Crystal & Symmetry & Case & Functional & Remark & Result \\
\hline
a shorted capacitor of wurtzite Al0.67Sc0.33N (0001) between Mo(110) electrodes & - & 8 cation planes thick, ordered alloy with zigzag chains of the rarer cation, bcc Mo strained to fit the film, single domain, with 1/3 O added for each outermost cation at its top interface, polarized toward the top interface & r2SCAN+rVV10 & the same calculation in HSE06 missed its lab check; an interface reacted & electron barrier (interface that the polarization points away from) 0.98 eV; electron barrier (interface that the polarization points toward) 1.25 eV; hole barrier (interface that the polarization points away from) 2.33 eV; hole barrier (interface that the polarization points toward) 2.06 eV \\
InGaZnO$_4$ & P2/m & fluorine–aluminum complex (F$_{\mathrm{i}}$–Al$_{\mathrm{Ga}}$), with its cations ordered, net spin 1 μB at charge 0 and 0 μB at charge -1 & DD-r2SCAN & the carrier changes its orbital on the way; such barriers missed their lab check, and real ones can be far lower & classical capture barrier from the configuration-coordinate curves (electron capture at charge 0) 0.17 eV; Marcus capture barrier (electron capture at charge 0) 0.22 eV; Marcus capture barrier (hole capture at charge -1) 0.01 eV \\
β-Ga$_2$O$_3$ & C2/m & tin–calcium complex (Sn$_{\mathrm{Ga}}$–Ca$_{\mathrm{Ga}}$), in its lowest form at each charge & DD-r2SCAN & the supercell may bias an open shell's anisotropy; not checked against measurements & lowest principal value of the elastic dipole (positive if it expands the crystal) (charge +1, Fermi level at the valence band top) 19.8 eV; middle principal value of the elastic dipole (positive if it expands the crystal) (charge +1, Fermi level at the valence band top) 23.3 eV; highest principal value of the elastic dipole (positive if it expands the crystal) (charge +1, Fermi level at the valence band top) 27.4 eV \\
AuAl2 & Fm-3m & La on Al's site & RPBE on r2SCAN geometries & not checked against measurements & solution energy (against bulk La and bulk Al) 1.58 eV \\
amorphous In-Ga-Zn oxide (In:Ga:Zn = 1:2:1) & - & Zn atom (bonded to 4 O; 3.16 Å from the defect) at an O vacancy holding two H (charge +2; as one H on metal and a hydroxyl; the missing O was bonded to 2 Ga and 1 Zn; nearest metals Ga at 1.7 Å, Zn at 2.1 Å, Ga at 2.9 Å, Ga at 3.1 Å and Zn at 3.3 Å) & DFT-r2SCAN & such values missed their lab check; a learned potential made the glass; includes a lasting rearrangement of the glass & quadrupole coupling C_Q of ⁶⁷Zn -28.4 MHz; field-gradient asymmetry η 0.47 \\
AlN & - & lithium–gallium complex (Li$_{\mathrm{Al}}$–Ga$_{\mathrm{Al}}$), charge -1, spin 1/2, about Cs symmetry, nucleus: N with 3 Al at 1.82 to 1.85 Å and 1 Li at 1.95 Å, 3.31 Å from the atom with the most spin, mean of 2 alike & r2SCAN on HSE06 geometries & in a test radical the isotropic part was over 25% off the all-electron value & isotropic ¹⁴N hyperfine coupling a 4.38 MHz; axial ¹⁴N hyperfine coupling b (A∥ = a + 2b) 2.64 MHz \\
antipolar orthorhombic (Pbca) ZrO2 with Ho on 12.5% of the cation sites and compensating vacancies on 3.12% of the O sites & - & stress-free, one quasi-random Zr28Ho4O62 cell & r2SCAN+rVV10 & - & mean Bader charge of Ho 2.21 e; mean Bader charge of Zr 2.68 e; mean Bader charge of O -1.35 e \\
amorphous In-Zn oxide (In:Zn = 1:2) & - & O atom (bonded to 3 In and 1 Zn; 3.06 Å from the defect) at an O vacancy holding two H (charge +2; as one H on metal and a hydroxyl; the missing O was bonded to 2 In and 2 Zn; nearest metals In at 2.1 Å, Zn at 2.1 Å, Zn at 2.4 Å, In at 2.8 Å and Zn at 3.0 Å) & HSE06 on r2SCAN geometries & such values missed their lab check; a learned potential made the glass & quadrupole coupling C_Q of ¹⁷O -2.21 MHz \\
interstitial B at the Σ5 symmetric tilt grain boundary (210)[001] in NiSi$_2$ with the fluorite (CaF2) structure & - & one solute atom per 1.30 nm² & DFT-r2SCAN & not checked against measurements; may depend strongly on the coverage; the cut leaves faces that lie above the crystal's plain ones & Rice-Wang change in the work of separation per solute atom (negative if embrittling) (solute at its most stable site on either fracture surface) -0.04 eV; change in the work of separation per area (solute at its most stable site on either fracture surface) 0.00 J/m² \\
wurtzite GaN & P63mc & Li on Ga's site next to Mg on Ga's site, net spin 1 μB at charge 0 and 2 μB at charge -1, in a metastable form at charge 0 & HISS & may be a broken-symmetry spin state & mass-weighted displacement ΔQ between the charge states (0/-1) 1.96 amu^½ Å; largest displacement of an atom between the charge states (0/-1) 0.24 Å \\
HF-adsorbed rutile GeO$_2$(110) (surface density 3.7 HF nm⁻², no preadsorbed species) & - & 1.07 nm² cell & r2SCAN+rVV10 & sensitive to the slab's thickness & number of broken back bonds in the cell 0 \\
BaF2(111) & - & reaction Ba* + 2 F* + 2 CH3OH(g) → Ba vacancy + Ba(OCH3)2(g) + 2 HF(g) at a top Ba atom (originally bonded to 7 F), 1.48 nm² cell & r2SCAN+rVV10 & this method missed its lab check on which materials etch & overall reaction energy per atom removed 7.51 eV \\
aqueous etch step in which water, assisted by H$_3$PO$_4$, cleaves the Si-Si bond of the Si cluster model SiH$_2$(OH)-SiH$_3$ & - & 3 further explicit waters, etchant at 1 mol/L, direct path with no adduct & LC-ωPBE-D3(BJ)/SMD//B3LYP-D4 & this method missed its lab check; the change with temperature is unreliable & log10 of the Eyring rate per bond in s⁻¹ (80 °C, 1 mol/L of etchant) -7.8; log10 of the Eyring rate per bond in s⁻¹ (160 °C, 1 mol/L of etchant) -5.8 \\
MgO & - & mercury-for-magnesium substitution, charge -1, spin 1/2, about Oh symmetry, nucleus: O with 6 Mg at 2.10 to 2.11 Å, 3.64 Å from the atom with the most spin, mean of 8 alike & DFT-HSE06 & - & principal ¹⁷O hyperfine value (smallest in size) -6.15 MHz; principal ¹⁷O hyperfine value (middle in size) -6.15 MHz; principal ¹⁷O hyperfine value (largest in size) -7.03 MHz; core-polarization part of the isotropic ¹⁷O hyperfine coupling -0.06 MHz \\
H-terminated Si(111) & - & neutral Te atom on Si's site, 1.15 nm² cell & r2SCAN+rVV10 & includes a rearrangement of the surface & mean length of the Te atom's bonds to the host (in the second atomic layer) 2.63 Å; mean length of the Te atom's bonds to the host (in the third atomic layer) 2.61 Å \\
SiO$_2$ α-quartz (0001) with 9.7 geminal Si–OH per nm², following replacement of 6.3 OH per nm² with Cl & - & one impact of a neutral 50 eV Ar atom, incident along the normal, aimed at a point 0.1 Å from the highest Si atom, on a line that passes 1.97 Å from Cl 2.7 Å above the top and 1.32 Å from H 1.7 Å above the top, slab at 0 K, depths below the host's highest atom, negative above it & r2SCAN molecular dynamics & the total energy wasn't well conserved; one trajectory, not a mean & kinetic energy of the projectile (at 493.9 fs) 0.39 eV \\